First-principles data

## Ba8Ag2SnTe5 (#139)
r2SCAN+rVV10 results
density: 5.01 g/cc
decomposition energy ΔEd (compound minus competing phases): 157 meV per atom
cohesive energy per atom: 3.87 eV/atom

## Ti2V4O13 (C2/m)
r²SCAN results
density: 3.78 g/cc
decomposition energy ΔEd (compound minus competing phases): 18 meV per atom
cohesive energy per atom: 6.21 eV/atom

## Lu2CuAl (#123)
PBEsol results
density: 9.20 g/cc
decomposition energy ΔEd (compound minus competing phases): 25 meV per atom
N(EF): 0.64 per eV per atom

## SrRuGe3 (#107)
r²SCAN results
density: 6.66 g/cc
decomposition energy ΔEd (compound minus competing phases): 63 meV per atom
cohesive energy per atom: 4.37 eV/atom
N(EF): 0.53 per eV per atom

## Y2AgGaO5 (#157)
r²SCAN results
density: 5.68 g/cc
decomposition energy ΔEd (compound minus competing phases): 27 meV per atom
cohesive energy per atom: 5.89 eV/atom

## NiPd3 (P-3m1)
r²SCAN results
density: 11.10 g/cc
decomposition energy ΔEd (compound minus competing phases): 17 meV per atom
cohesive energy per atom: 4.24 eV/atom
N(EF): 0.81 per eV per atom

## MoSb2S (P21/m)
r²SCAN results
density: 6.27 g/cc
decomposition energy ΔEd (compound minus competing phases): 71 meV per atom
cohesive energy per atom: 3.75 eV/atom
N(EF): 0.23 per eV per atom

## CsAsSeS5 (#62)
r2SCAN+rVV10 results
density: 3.18 g/cc
decomposition energy ΔEd (compound minus competing phases): 40 meV per atom
cohesive energy per atom: 3.12 eV/atom

## PdAs3 (#204)
r²SCAN results
density: 6.69 g/cc
decomposition energy ΔEd (compound minus competing phases): 49 meV per atom
cohesive energy per atom: 3.39 eV/atom
N(EF): 0.55 per eV per atom

## vanadium(V) oxide (#82)
r2SCAN+U results
density: 3.71 g/cc
decomposition energy ΔEd (compound minus competing phases): 64 meV per atom
experiment: V2O5 (orthorhombic, Pmmn): density = 3.35 g/cm³

## dibarium nitride (#227)
r2SCAN+rVV10 results
density: 4.80 g/cc
decomposition energy ΔEd (compound minus competing phases): 46 meV per atom
cohesive energy per atom: 3.67 eV/atom
N(EF): 0.08 per eV per atom

## Ni2SiP (Pbca)
r²SCAN results
density: 5.97 g/cc
decomposition energy ΔEd (compound minus competing phases): 22 meV per atom
cohesive energy per atom: 4.79 eV/atom
N(EF): 0.36 per eV per atom

## InAlS2 (#15)
r²SCAN results
density: 3.36 g/cc
decomposition energy ΔEd (compound minus competing phases): 67 meV per atom
cohesive energy per atom: 3.92 eV/atom

## Ra5Hg4Sb2 (#164)
r2SCAN+D4 results
density: 7.26 g/cc
N(EF): 0.438 per eV per atom

## LaPtAl (Pnma)
r²SCAN results
density: 9.18 g/cc
decomposition energy ΔEd (compound minus competing phases): -21 meV per atom
cohesive energy per atom: 5.53 eV/atom
N(EF): 0.42 per eV per atom

## Ba11BiCu6W6O36 (#1)
r2SCAN+U results
density: 7.58 g/cc
decomposition energy ΔEd (compound minus competing phases): 62 meV per atom

## ZrSnO4 (#13)
PBEsol results
density: 6.23 g/cc
decomposition energy ΔEd (compound minus competing phases): 45 meV per atom

## Na8Al6HSi6O26Br (#1)
r²SCAN results
density: 2.40 g/cc
decomposition energy ΔEd (compound minus competing phases): 18 meV per atom
cohesive energy per atom: 5.59 eV/atom

## CsDyMgSe3 (Cmcm)
r2SCAN+rVV10 results
density: 5.00 g/cc
decomposition energy ΔEd (compound minus competing phases): 13 meV per atom

## 3C-silicon carbide (#216)
r2SCAN+rVV10 results
density: 3.23 g/cc
decomposition energy ΔEd (compound minus competing phases): -324 meV per atom
cohesive energy per atom: 6.59 eV/atom
experiment: density = 3.2 g/cm³ (3C, 300 K), cohesive energy = 6.34 eV per atom (β (cubic))

## SmMgSi (#62)
r²SCAN results
density: 4.99 g/cc
decomposition energy ΔEd (compound minus competing phases): 51 meV per atom
N(EF): 0.52 per eV per atom

## KCo2Al9 (#191)
PBEsol results
density: 3.18 g/cc
decomposition energy ΔEd (compound minus competing phases): 2 meV per atom
N(EF): 0.24 per eV per atom

## cadmium aluminate (#166)
r²SCAN results
density: 4.98 g/cc
decomposition energy ΔEd (compound minus competing phases): 196 meV per atom
cohesive energy per atom: 5.32 eV/atom

## Rb2Sr2Ca5 (#164)
r2SCAN+rVV10 results
density: 1.92 g/cc
decomposition energy ΔEd (compound minus competing phases): 70 meV per atom
cohesive energy per atom: 1.78 eV/atom
N(EF): 0.80 per eV per atom